Simulation summary

compound  space group  system  theory  remark  ΔH$_{f}$ [eV per atom]
cesium hexafluorotitanate (Cs$_{2}$TiF$_{6}$)  P$\bar{3}$m1  -  DFT (PBE)  doubtful: it includes the strain energy of another functional's geometry  -3.25
GePbCSn  P3m1  -  DFT (PBEsol)  doubtful: it includes the strain energy of another functional's geometry  0.83
GaBNP  P-6m2  -  PET-OMAD-S+D3(BJ) (machine-learned potential)  -  -0.08
Cs2Pt3S2Se2  Fmm2  -  PET-OMAD-S+D3(BJ) (machine-learned potential)  -  -0.72
GeSi$_{4}$C$_{4}$Sn  P3m1  -  SCAN  doubtful: it includes the strain energy of another functional's geometry  0.29
AuGaSeTe  R3m  -  DFT-LDA  doubtful: it includes the strain energy of another functional's geometry  -0.09
Ti$_{2}$V$_{2}$Si$_{3}$Ge  Pm  -  DFT (PBEsol)  doubtful: it includes the strain energy of another functional's geometry  -0.57
Ge$_{2}$ScSbTe$_{5}$  R3m  -  DFT-LDA  doubtful: it includes the strain energy of another functional's geometry  -0.39
magnesium zinc oxide Mg$_{5}$ZnO$_{6}$  P4/mmm  -  r2SCAN meta-GGA  -  -2.73
As$_{4}$OSe$_{4}$Te  Cm  -  r2SCAN+rVV10  doubtful: it includes the strain energy of another functional's geometry  -0.16
bismuth gallium nitride BiGa$_{2}$N$_{3}$  P3m1  -  WC  doubtful: it includes the strain energy of another functional's geometry  -0.16
GaB$_{3}$N$_{3}$As  Cm  -  PBE+D3(BJ)  -  -0.18
Sn$_{2}$SbNbO$_{6}$  Amm2  -  MACE-MPA-0 (machine-learned potential)  -  -1.77
SnReSe2Te2  Pm  -  LAK  doubtful: it includes the strain energy of another functional's geometry  0.02
LaYGeI2  -  sheet  SevenNet-l3i5 (machine-learned potential)  -  -1.34
gallium carbide GaC$_{6}$  P6/mmm  -  DFT (PBE)  -  0.11